DFT results

At the rev-vdW-DF2 level, Ca₂Si₂S₃Te₃ [C2/m, No. 12] shows a mean bond length between the Ca site and its 6 nearest neighbours of 2.972 angstrom.
According to DFT-PBE, CaGe₂SiS₅ [Cm, No. 8] has a mean bond length between the Ca site and its 6 nearest neighbours of 2.819 angstrom.